First-principles data

According to r2SCAN, an In atom (bonded to 6 O; 3.72 Å from the defect) at interstitial H (charge +1; as a hydroxyl; nearest metals Zn at 2.3 Å, In at 2.6 Å, In at 2.8 Å, In at 2.9 Å and Zn at 3.2 Å) in amorphous In-Zn oxide (In:Zn = 1:2) (remark: such values missed their lab check, which had only other elements; a learned potential made the glass) has a ¹¹⁵In C_Q of 319 MHz and a η (EFG) of 0.44.

According to r2SCAN ΔSCF, an O atom (of a hydroxyl; neighbours Zn at 2.03 Å (which has 3 O), Zn at 2.08 Å (5 O), Zn at 2.09 Å (4 O), Zn at 2.20 Å (5 O); H at 1.059 Å; 1.06 Å from the defect) at interstitial H (charge -1; as a hydroxyl; nearest metals Zn at 2.3 Å, Zn at 2.4 Å, Zn at 2.5 Å, In at 2.5 Å and Zn at 2.7 Å) in amorphous In-Ga-Zn oxide (In:Ga:Zn = 2:1:3) (remark: a learned potential made the glass; it may ionize in a larger cell; metals trap two of the electrons, and in HSE06 such forms are almost never as stable as charge +1; includes a lasting rearrangement of the glass; without the cell's charged background, about 0.2 eV higher per unit of positive charge) has an O 1s BE shift vs. mean O BE of the defect-free film of -0.05 eV.

According to r2SCAN ΔSCF on r2SCAN+rVV10 geometries, a surface Mg atom (bonded to 5 O, and to O of the adsorbate; 0.1 Å above the adsorbate-free surface's top heavy atom) beside intact adsorbed acetic acid on bare MgO(100) (coverage 0.71 per nm²) (remark: its calibration, in a metal, may not carry over; at best metastable, as a reacted form is lower) has a Mg 2p3/2 core-electron binding energy (CEBE) from the adsorbate-free substrate's vacuum level on a scale anchored to one measured line of 53.71 eV.

According to r2SCAN-D4//ωB97X-D3(BJ), the gas-phase ligand exchange SiHCl3 + AlI3 → SiCl3I + AlHI2 (remark: not checked against measurements) has an enthalpic barrier at 298 K from infinitely separated reactants along the singlet reaction path of 83.5 kJ/mol.

At the rev-vdW-DF2 level, the reaction Ru(Me-amd)2(CO)2* → Ru(Me-amd)(CO)2* + Me-amd* on Ru(10-15) (Me-amd: N,N'-dimethylacetamidinate) (remark: this method puts whole depositions too far uphill) shows a reaction energy at infinite separation of the adsorbed species of -1.55 eV.

At the r2SCAN+rVV10 level, the reaction MoOF4 → MoOF3* + F* at a full inhibitor layer of bis(dimethylamino)dimethylsilane (bound by SiMe2(NMe2)2 + H* → SiC4H12N* + C2H7N; 2.1 per nm²) on amorphous SiO2 film surface with an areal OH density of 4.1/nm² (1.45 nm² surface unit cell) (remark: not checked against measurements; from a constrained structure, not a true saddle; one patch of a glass that a learned potential made; the slab has a lower form) shows an apparent activation energy relative to the separated reactants of 0.60 eV, a barrier height measured from the adsorbed state of 1.70 eV and a transition-state energy difference between the inhibited and uninhibited surfaces (inhibited − uninhibited, each at its best site) of 0.84 eV.

According to LDA, polar orthorhombic (Pca21) Hf0.5Zr0.5O2 with Ge on 3.12% of the cation sites (zero external stress, one Zr16Hf15GeO64 SQS supercell, one domain, index 1 for the long axis and 3 for the polar axis, pointing along P relative to fluorite) (remark: not checked against measurements) has an elastic constant C44 of 88 GPa, an elastic constant C55 of 91 GPa and an elastic constant C66 of 130 GPa.

According to HSE06, NaSn5 (P-421m) (r2SCAN structure) has a ballistic conductance per unit area across the (001) plane of 0.0309 ×10¹⁵ S/m², a ballistic conductance per unit area across the (100) plane of 0.280 ×10¹⁵ S/m², a ballistic conductance per unit area across the (110) plane of 0.326 ×10¹⁵ S/m², a ballistic conductance per unit area across the (101) plane of 0.232 ×10¹⁵ S/m² and a ballistic conductance per unit area across the (111) plane of 0.294 ×10¹⁵ S/m².

At the LAK on r2SCAN geometries level, a Zn atom (neighbours O at 1.89, 1.95 and 1.99 Å; H at 1.75 Å; nearest metal Ga at 2.97 Å; 1.75 Å from the defect) at an O vacancy holding one H (charge +1; as H on metal; the missing O was bonded to 1 In and 2 Zn; nearest metals Zn at 2.0 Å, In at 2.1 Å, Zn at 2.3 Å, Ga at 2.8 Å and Ga at 3.0 Å) in amorphous InGaZnO4 (remark: such values missed their lab check; a learned potential made the glass) shows an electric quadrupole interaction constant C_Q(⁶⁷Zn) of 22.0 MHz and a η (EFG) of 0.53.

At the DD-r2SCAN level, Fe on Ga's site in β-Ga2O3 (C2/m) (on the Ga site with 6 O neighbours at a mean 2.00 Å, net spin 4 μB at charge +1 and 5 μB at charge 0) (remark: the spin is unsure; the carrier changes its orbital on the way; the host also self-traps holes; from an extrapolated curve; such barriers missed their lab check, and real ones can be far lower) shows a classical hole capture barrier at charge 0 from the configuration coordinate diagram of 0.00 eV.

According to PBE0-D3(BJ)//ωB97X-D3(BJ), gas-phase protolytic ligand exchange between MoF6 and HN(CH3)2 forming Mo(N(CH3)2)F5 and HF (remark: the same calculation in ωB97M-V missed its lab check on transition metals' reaction enthalpies) has a ΔH of reaction at 298 K of -18.0 kJ/mol.

At the ωB97M-V//ωB97X-D3(BJ) level, the gas-phase ligand exchange Cu(acac)2 + AlH(CH3)2 → CuH(acac) + Al(acac)(CH3)2 (acac: acetylacetonate) shows a transmission coefficient κ (Eckart tunneling, highest TS, 100 °C) of 1, a transmission coefficient κ (Eckart tunneling, highest TS, 200 °C) of 1, a transmission coefficient κ (Eckart tunneling, highest TS, 300 °C) of 1 and a transmission coefficient κ (Eckart tunneling, highest TS, 400 °C) of 1.